Computed values

Q: What does revTPSS give for AlCr4W [F-43m]?
A: The computed band gap is 0.0 eV.

Q: What does rev-vdW-DF2 give for Zr3S2Se2Te2 [P-3m1] (+2% biaxial strain in the (0001) plane)?
A: The computed band gap is 0.0 eV.

Q: What does PBEsol+SOC give for HgCoTi4 [P4/mmm]?
A: The computed band gap is 0.0 eV.

Task: estimate the hybrid DFT (HSE06) result for double perovskite TaLa2NaO6 (+3% shear strain between [010] and [001]).
Answer: computed band gap 5.7 eV

Q: What does hybrid DFT (HSE06) give for Mg2Hg3S4Se [Imm2]?
A: The computed band gap is 1.5 eV.

Q: What does HSEsol give for cubic YOH [F-43m]?
A: The computed band gap is 4.9 eV.
In experiments on YOH (fcc), the optical gap is 3.6 eV (film, direct allowed transitions, approximate value).

Task: estimate the hybrid DFT (HSE06) result for Mn2PbF6 [P-31m].
Answer: computed band gap 4.5 eV

Task: estimate the TASK result for V2SSe3 [Pmn21] (+3% biaxial strain in the (001) plane).
Answer: computed band gap 0.0 eV

Task: estimate the optB86b-vdW result for C48H20I4 [P-1].
Answer: computed band gap 2.1 eV

Task: estimate the N12 result for Sc4BSb2 [I4/mmm].
Answer: computed band gap 0.0 eV

Task: estimate the B3LYP+SOC result for MgBa4O5 [I4/m].
Answer: computed band gap 4.0 eV

Q: What does r2SCAN+SOC give for RhCo [Pnma]?
A: The computed band gap is 0.0 eV.